DFT results

- clean (-111) surface of HfO2 in the monoclinic phase, band of the umbrella of CH3 bonded to Si (3 modes per cell) at the reacting site after the step SiMe3Cl → SiMe3* + Cl*, 1.3 nm² surface cell: r2SCAN+rVV10 (remark: such values missed their lab check in r2SCAN+rVV10; the product may have lower forms) harmonic wavenumber (intensity-weighted mean) 1262 cm-1, harmonic wavenumber with D in place of H 1004 cm-1
- bixbyite Y2O3, Y monovacancy neighboring substitutional N on the O site, charge +4, C1 symmetry, local vibrational mode: the 3rd highest of 6, mostly of atoms other than the defect's N: HSE06 at r2SCAN's lattice (remark: its lab check passed, but had no case like this) harmonic wavenumber 1137 cm-1
- wurtzite AlN (P63mc), interstitial N neighboring interstitial N, charge -1, C1 symmetry, local vibrational mode: the 2nd highest of 3 found about its light atoms, mainly a stretch of N-N: HSE06 at r2SCAN's lattice (remark: the defect has a further local mode, which wasn't calculated) harmonic wavenumber 1178 cm-1
- hydroxylated α-cristobalite SiO2(101) (single silanols, 4.9 OH/nm²), band of the C-C stretch of CH3 bonded to C (mixed with the N-C stretch of CH2 bonded to C and N; rock of CH3 bonded to C; the lower in wavenumber of 2 such; one mode per cell) at the reacting site before the step O-Hf(NEtMe)(OH)2* + H2O → O-Hf(OH)3* + HNEtMe (earlier: Hf(NEtMe)4 binds at O-H and loses NEtMe as HNEtMe, then H2O replaces the grafted group's NEtMe with OH, releasing HNEtMe (twice)), 1.6 nm² surface cell: rev-vdW-DF2 (remark: such values missed their lab check in r2SCAN+rVV10) harmonic wavenumber 879 cm-1
- pristine Al(111) slab, gain peak (mostly the antisymmetric C-H stretch of CH3 bonded to N; the highest in wavenumber of 5 such) in the infrared difference spectrum (after less before, reacting groups only, field normal to the surface, 20 cm-1 line width) of the step Hf(NMe2)4 → Hf(NMe2)3* + NMe2*, 1.1 nm² surface cell: r2SCAN+rVV10 (remark: such values missed their lab check in r2SCAN+rVV10; the product may have lower forms) harmonic wavenumber 3079 cm-1
- OH-terminated α-Al2O3(0001) with 15.3 bridging OH nm⁻², band of the antisymmetric deformation of CH3 bonded to C (2 modes per cell) at the reacting site after the step O-H* + Ru(EtCp)2 → O-Ru(EtCp)* + EtCpH, 1.4 nm² surface cell: rev-vdW-DF2 (remark: such values missed their lab check in r2SCAN+rVV10; the product may have lower forms) harmonic wavenumber (intensity-weighted mean) 1454 cm-1
- Si(111), with one OH on each top Si atom, band of the Si-O stretch of OH bonded to Si (the higher in wavenumber of 2 such; one mode per cell) at the reacting site before the step O-H* + HfCl4 → O-HfCl3* + HCl, 1.2 nm² cell: r2SCAN+rVV10 (remark: an idealized termination) harmonic wavenumber 853 cm-1, harmonic wavenumber with D in place of H 851 cm-1
- pristine Mo(110) slab, band of the symmetric Mo-C stretch of CH2 bonded to C and three Mo (mixed with the skeletal bend at CH2 bonded to C and three Mo; skeletal bend at Mo bonded to C and 10 Mo; one mode per cell) at the reacting site before the step Et* → CH2=CH2* + H* (earlier: Et is adsorbed alone), 1.1 nm² surface cell: PBEsol (remark: such values missed their lab check in r2SCAN+rVV10) harmonic wavenumber 464 cm-1
- ZrHfO4 (Pc), substitutional Ga on the Hf site neighboring substitutional C on the O site, polar orthorhombic phase, Hf and Zr in alternate (001) planes, charge +3, at a 3-fold site of O, C1 symmetry, local vibrational mode: the 3rd highest of 4: RPBE at r2SCAN's lattice (remark: its lab check passed, but had no case like this; the structure may be metastable in r2SCAN) harmonic wavenumber 872 cm-1
- monoclinic ZrO2, substitutional N on the O site neighboring substitutional Ge on the Zr site, charge +1, at a 3-fold site of O, C1 symmetry, local vibrational mode: the only one, mainly a stretch of O-N: PBEsol at r2SCAN's lattice (remark: its lab check passed, but had no case like this) harmonic wavenumber 873 cm-1
- InGaZnO4 (amorphous, surface OH: 6.9 nm⁻²), band of the Ga-O stretch of OH bonded to Ga (mixed with the motion of the slab's own bonds; the higher in wavenumber of 2 such; one mode per cell) at the reacting site after the step O-H* + AlMe3 → O-AlMe2* + CH4, 1.2 nm² surface cell: PBEsol (remark: such values missed their lab check in r2SCAN+rVV10; one small patch, and a learned potential made the glass; the product may have lower forms) harmonic wavenumber 655 cm-1
- a-Si3N4 surface model with NH2 and NH terminations (areal densities of 4.3 and 4.3 nm⁻², respectively), band of the rock of NH2 bonded to Si (mixed with the motion of the slab's own bonds; Si-N stretch of NH2 bonded to Si; the lower in wavenumber of 2 such; 4 modes per cell) at the reacting site before the step N-H* + HfCl4 → N-HfCl3* + HCl, 1.2 nm² surface cell: PBEsol (remark: such values missed their lab check in r2SCAN+rVV10; one small patch, and a learned potential made the glass) harmonic wavenumber (intensity-weighted mean) 849 cm-1
- (110) face of zinc-blende ZnS covered with one H2S per outermost zinc atom, with one in three molecules dissociated into SH and H, band of the S-H stretch of hydrogen-bonded SH2 bonded to Zn (the higher in wavenumber of 2 such; one mode per cell) at the reacting site after the step S-H* + SiMe3(NMe2) → S-SiMe3* + HNMe2, 1.2 nm² surface cell: PBEsol (remark: the product may have lower forms) harmonic wavenumber 1803 cm-1
- hexagonal La2O3 (P-3m1), substitutional Zr on the La site neighboring substitutional Al on the La site, charge +1, C1 but nearly Cs symmetry, local vibrational mode: the 2nd highest of 4 found about its light atoms: RPBE at r2SCAN's lattice (remark: its lab check passed, but had no case like this) harmonic wavenumber 677 cm-1
- wurtzite BeO, substitutional B on the Be site neighboring substitutional B on the Be site, charge -2, C1 symmetry, local vibrational mode: the 2nd highest of 2: PBEsol at r2SCAN's lattice (remark: its lab check passed, but had no case like this) harmonic wavenumber 1191 cm-1
- cubic InP (F-43m), In monovacancy neighboring substitutional Si on the In site, charge -1, C1 symmetry, local vibrational mode: the 2nd highest of 7: r2SCAN (remark: a nearby empty level may soften the modes too much) harmonic wavenumber 396 cm-1, harmonic wavenumber (64-site cell, one k-point) 398 cm-1, harmonic wavenumber (³⁰Si in place of ²⁸Si at the defect's Si) 389 cm-1